crystal	space group	observed	method	remark	bulk modulus [GPa]
CuPdSr<sub>2</sub>As<sub>2</sub>	P-6m2	-	PET-MAD-S 1.6 (machine-learned potential)	-	64
InNiYSi<sub>2</sub>	I-4m2	-	MACE-MPA-0 (machine-learned potential)	-	101
Zn2Sb2O7	C2/m	-	GGA-PBEsol	-	75
IrMo<sub>3</sub>Nb<sub>4</sub>	Pmmm	-	GGA-PBEsol	-	244
Zn<sub>2</sub>PdY<sub>3</sub>	P4/mmm	-	MACE-MPA-0 (machine-learned potential)	-	64
Zn<sub>2</sub>ZrSb	I-4m2	-	MACE-MPA-0 (machine-learned potential)	-	99
Pb<sub>2</sub>Si<sub>3</sub>C<sub>4</sub>Ge	I-4m2	-	MACE-MPA-0 (machine-learned potential)	doubtful: it relaxed to a cell whose proportions differ from the given one's by over 8%	131
SnSc<sub>2</sub>N<sub>3</sub>	Immm	-	PET-OMAD-S (machine-learned potential)	-	164
SnSi<sub>6</sub>C	Pm	-	GGA-PBEsol	-	95
MgNb2Ru3	P4/mmm	-	GGA-PBEsol	-	183
GaIrLaCa	Amm2	-	PET-MAD-S 1.6 (machine-learned potential)	-	55
SrPt<sub>2</sub>GeAl	I-4m2	-	GGA-PBEsol	-	106
Rb2MgCdF6	Fm-3m	-	PET-MAD-S 1.6 (machine-learned potential)	-	68
aluminium arsenate (AlAsO<sub>4</sub>)	I-4	AlAsO4 (trigonal, P3121): bulk modulus 36 GPa	r²SCAN	-	22
Sn3S5Se	Cm	-	HSE06+D3(BJ)	-	42
Mg<sub>4</sub>Sr<sub>2</sub>Ba<sub>2</sub>SiGe<sub>3</sub>	I4mm	-	PET-OMat-S (machine-learned potential)	-	35
Te<sub>4</sub>As<sub>3</sub>PI<sub>4</sub>	P3m1	-	PET-OMat-S+D3(BJ) (machine-learned potential)	-	21
Zr<sub>2</sub>ZnN	R-3m	-	PET-OMat-S (machine-learned potential)	-	117
Ba₃AsBr₃	Pm3̄m	-	PET-OMat-S (machine-learned potential)	-	24
NiPd<sub>2</sub>IrGe<sub>2</sub>	P-4m2	-	GGA-PBEsol	-	193
TaLaCa<sub>2</sub>O<sub>6</sub>	C2/m	-	GGA-PBEsol	-	139
Ti3Au2NiGaAl2	Amm2	-	GGA-PBEsol	-	147
NbZrAs	I4/mmm	-	HSE	-	166
Mo<sub>2</sub>Ti<sub>2</sub>GeSi	P4mm	-	MACE-MPA-0 (machine-learned potential)	doubtful: the cell is unstable against strain in DFT	207